compound; symmetry; system; theory; remark; result
interstitial H atom near the interface of a GeO₂ layer on Ge(110); -; host a-GeO₂, depth from interface 2: 5.6 Å, bonded neighbors: 1 O at q = +1, 1 O at q = -1; r²SCAN; "one site in one model; its rebonding leaves an atom further out short of a bond; the H stays a proton, with its electrons on the stack's own atoms; the same calculation in HSE06 missed its lab check"; effective correlation energy U for defect charge q = 0 0.04 eV
GaP; -; defect pair of a tellurium atom occupying a phosphorus lattice site and hydrogen in an interstitial position, charge +1, spin 1/2, about Cs symmetry, nucleus: P with 4 Ga at 2.36 Å, 2.36 Å from the atom with the most spin; DD-PBE0 on HSE06 geometries; this charge is never the stable one; Voronoi spin population of the atom 0.040 electrons
β-Si3N4(0001) with 6.0 NH2 and 6.0 NH per nm²; -; etch step (*N)2(*NH)Si(SH) + HCl(g) → (*N)2(*NH)SiCl + H2S(g) (HCl replacing SH), 1.50 nm² cell; HSE06-D3(BJ)//r2SCAN+rVV10 with a CCSD(T) cluster correction; "r2SCAN+rVV10 missed its lab check on barriers; a higher saddle may lie on the way; a lower path may exist; the saddle may be that of another motion"; "barrier height relative to the separated reactants 1.61 eV; reverse activation energy relative to the adsorbed products 2.24 eV"
a-In-Ga-O (cation ratio In:Ga = 3:1); -; "O atom (bonded to 4 In; 2.86 Å from the defect) at interstitial H (charge +1; as a hydroxyl; nearest metals In at 2.5 Å, In at 2.7 Å, In at 2.9 Å, In at 3.2 Å and In at 3.3 Å)"; r²SCAN; "not checked against measurements; a learned potential made the glass; without the cell's charged background, about 0.2 eV higher per unit of positive charge; with the core hole its sign may differ"; "initial-state oxygen 1s core-electron binding energy minus its mean value in the film without defects 0.29 eV; change in the atom's initial-state O 1s binding energy on introducing the defect 0.01 eV"
gaseous NbCl5(NHMe2)⁻; -; doublet, anion of: pentachloro(dimethylamine)niobium; ωB97X-D3(BJ); -; ∠(Cl–Nb–N)_max 171 deg
4H-SiC; P63mc; Al on Si's site next to a vacancy of C, 4H polytype, charge -1, Cs symmetry; PBEsol at r2SCAN's lattice; the ground state's spin is unsure; average Al–C bond length over 3 bonds to the defect Al 1.995 angstrom
amorphous multicomponent oxide with In, Ga and Zn cations in a mole ratio of 1:3:6; -; "Ga atom (bonded to 5 O; to 4 O without the defect; 2.35 Å from the defect) at an O vacancy (charge +2; the missing O was bonded to 1 Ga and 3 Zn; nearest metals Zn at 1.7 Å, Ga at 2.3 Å, Ga at 2.6 Å, Zn at 2.8 Å and Zn at 2.8 Å)"; LAK on r2SCAN geometries; "such values missed their lab check; a learned potential made the glass; includes a lasting rearrangement of the glass"; ⁷¹Ga quadrupolar coupling constant C_Q 33.0 MHz
monoclinic HfO₂; -; defect pair of a strontium atom occupying a hafnium lattice site and a tantalum atom occupying a hafnium lattice site, charge 0, spin 1/2, about C1 symmetry, nucleus: Hf with 7 O at 2.02 to 2.46 Å, 2.03 Å from the atom with the most spin; PBEsol on HSE06 geometries; the isotropic part lacks core polarization; "¹⁷⁷Hf isotropic hyperfine parameter a_iso -16.4 MHz; ¹⁷⁷Hf anisotropic hyperfine parameter b (A∥ = a + 2b) -0.68 MHz"
bond scission in SiH₃N(CH₃)₂* to give N(CH₃)₂* and SiH₃* on Si-terminated NbSi₂(10-12) with a pre-existing Cl adlayer of 9.1 atoms per nm²; -; A = 1.53 nm²; r2SCAN+rVV10//rev-vdW-DF2; "the same calculation in rev-vdW-DF2 missed its lab check on clean surfaces' barriers; the layer has a lower arrangement that the search missed; the surface itself rearranges; the layer rearranges into a higher form than its reference, and a lower one may exist; the search may have missed a lower arrangement of the layer; may include a further rebuilding of the surface; it binds differently on the clean surface"; ΔΔE_TS (covered − clean, each vs. gas phase) 2.32 eV
α-quartz SiO₂(10-10) with 7.6 vicinal silanols per nm²; -; reaction O-H* + WF6 → O-WF5* + HF (first ligand exchange), surface supercell of 1.31 nm²; RPBE//r2SCAN+rVV10; not checked against measurements; "pre-reaction adsorption energy, negative when bound 0.25 eV; energy of the separated products relative to the separated reactants 0.69 eV; E(adsorbed products) − E(separated reactants), before desorption 1.34 eV; ΔE_des of the gaseous product -0.65 eV"
gas-phase electron-impact dissociative ionization AsH₂(NiPr₂) + e⁻ → NiPr₂⁺ (rearranged) + AsH₂ + 2e⁻; -; -; CCSD(T)//ωB97X-D3(BJ); not checked against measurements; thermochemical onset at 0 K 6.86 eV
Ti₂CN; #141; fluorine diffusing interstitially, F kicks out a host N in its rest configuration, highest-energy saddle point for 3D diffusion, 3×Ti, 2×N and 2×C around F, displaced host N; r²SCAN; rough, from a coarse k-mesh; V_rel 14.8 Å^3